Pb3NiY5 (P63/mcm) by r2SCAN meta-GGA => electron occupation of the 6p subshell per lead atom 3.2, centroid of the occupied Pb 6p PDOS (E_F = 0) -2.16 eV
Al6MoTi (P4/mmm) by r2SCAN meta-GGA => electron occupation of the 3d subshell per titanium atom 3.2, centroid of the occupied Ti 3d PDOS (E_F = 0) -1.65 eV, electron occupation of the 4d subshell per molybdenum atom 5.7, centroid of the occupied Mo 4d PDOS (E_F = 0) -2.69 eV, electron occupation of the 3p subshell per aluminum atom 2.1, centroid of the occupied Al 3p PDOS (E_F = 0) -4.16 eV
Hf2NiAs (P21/m) by r2SCAN meta-GGA => electron occupation of the 5d subshell per hafnium atom 3.1, centroid of the occupied Hf 5d PDOS (E_F = 0) -2.43 eV, electron occupation of the 3d subshell per nickel atom 8.7, centroid of the occupied Ni 3d PDOS (E_F = 0) -2.48 eV, electron occupation of the 4s subshell per arsenic atom 1.5, centroid of the occupied As 4s PDOS (E_F = 0) -12.41 eV
K2Mo2O11Se2 (Pnma) by r2SCAN meta-GGA => electron occupation of the 2p subshell per oxygen atom 4.8, mean energy of the filled oxygen 2p states measured from the valence band edge -2.36 eV
CrB-type titanium monoboride by r2SCAN meta-GGA => electron occupation of the 3d subshell per titanium atom 2.8, centroid of the occupied Ti 3d PDOS (E_F = 0) -1.79 eV, electron occupation of the 2p subshell per boron atom 2.7, centroid of the occupied B 2p PDOS (E_F = 0) -3.38 eV
Ni3Er2Si5 (Ibam) by r2SCAN meta-GGA => electron occupation of the 5d subshell per erbium atom 2.5, centroid of the occupied Er 5d PDOS (E_F = 0) -3.47 eV, electron occupation of the 3d subshell per nickel atom 8.9, centroid of the occupied Ni 3d PDOS (E_F = 0) -2.93 eV, electron occupation of the 3p subshell per silicon atom 2.9, centroid of the occupied Si 3p PDOS (E_F = 0) -4.41 eV
Mg3Ti2O7 (Cmc21) by r2SCAN meta-GGA => electron occupation of the 3d subshell per titanium atom 2.0, mean energy of the filled titanium 3d states measured from the valence band edge -3.09 eV, electron occupation of the 2p subshell per oxygen atom 5.2, mean energy of the filled oxygen 2p states measured from the valence band edge -2.04 eV
RbAg2TaS4 (Ama2) by r²SCAN+rVV10 => electron occupation of the 4p subshell per rubidium atom 6.0, mean energy of the filled rubidium 4p states measured from the valence band edge -10.77 eV, electron occupation of the 4d subshell per silver atom 9.7, mean energy of the filled silver 4d states measured from the valence band edge -3.61 eV, electron occupation of the 5d subshell per tantalum atom 3.8, electron occupation of the 3p subshell per sulfur atom 4.7
InY6P2Se3 (C2/m) by r2SCAN meta-GGA => electron occupation of the 4d subshell per yttrium atom 2.0, electron occupation of the 5s subshell per indium atom 1.2, centroid of the occupied In 5s PDOS (E_F = 0) -5.58 eV, electron occupation of the 5p subshell per indium atom 2.5, centroid of the occupied In 5p PDOS (E_F = 0) -1.23 eV, electron occupation of the 3p subshell per phosphorus atom 4.0
MgTmNaCl6 (P-31c) by r²SCAN+rVV10 => electron occupation of the 5d subshell per thulium atom 1.7, electron occupation of the 3p subshell per chlorine atom 5.6, mean energy of the filled chlorine 3p states measured from the valence band edge -1.30 eV
GaFe4Ti5 (P4/mmm) by r2SCAN meta-GGA => electron occupation of the 3d subshell per titanium atom 2.9, centroid of the occupied Ti 3d PDOS (E_F = 0) -1.96 eV, electron occupation of the 3d subshell per iron atom 6.9, centroid of the occupied Fe 3d PDOS (E_F = 0) -2.05 eV, electron occupation of the 4s subshell per gallium atom 1.2, centroid of the occupied Ga 4s PDOS (E_F = 0) -7.08 eV
Zr8RhPd3 (P4/mmm) by r2SCAN meta-GGA => electron occupation of the 4d subshell per zirconium atom 3.0, centroid of the occupied Zr 4d PDOS (E_F = 0) -1.74 eV, electron occupation of the 4d subshell per rhodium atom 8.3, centroid of the occupied Rh 4d PDOS (E_F = 0) -2.96 eV, electron occupation of the 4d subshell per palladium atom 9.2, centroid of the occupied Pd 4d PDOS (E_F = 0) -3.82 eV